Simulation summary

- BPSG oxide with atomic ratios B/Si = 3/14 and P/Si = 2/14 (simulation cell Si28B6P4O75), reaction Si-O + H2O → Si-OH + H-O of one molecule with one Si-O bond, scissile bond 1.66 Å, one site picked for a low-lying TS, Si reaction center bound to 4 O, departing O bound to 1 P and 1 Si at 123° from the scissile bond: r²SCAN on r²SCAN+rVV10 geometries (remark: the same calculation in r2SCAN+rVV10 missed its lab check on reaction energies; the glass is a bond-switching model; other bonds change too; the molecule splits at another bond first) reaction energy relative to the gas-phase molecule and the pristine glass (negative = exothermic) -0.22 eV
- unsupported 8-cation-layer (111) slab cleaved from ferroelectric o-Hf0.5Zr0.5O2 (Pca21), polar direction c, Hf/Zr/Hf/Zr plane sequence, per 45 Å² cell the positive face gains 1 F⁻ and the negative face has as many O replaced with F: r²SCAN+rVV10 (remark: not checked against measurements) expansion (+) or contraction (−) of the 1–2 cation layer spacing relative to bulk (numbering starts at the face the polarization points toward) 0.2 %, expansion (+) or contraction (−) of the 2–3 cation layer spacing relative to bulk (numbering starts at the face the polarization points toward) -0.2 %, expansion (+) or contraction (−) of the 3–4 cation layer spacing relative to bulk (numbering starts at the face the polarization points toward) -0.1 %, expansion (+) or contraction (−) of the 4–5 cation layer spacing relative to bulk (numbering starts at the face the polarization points toward) -0.1 %, expansion (+) or contraction (−) of the 5–6 cation layer spacing relative to bulk (numbering starts at the face the polarization points toward) -0.1 %, expansion (+) or contraction (−) of the 6–7 cation layer spacing relative to bulk (numbering starts at the face the polarization points toward) 0.1 %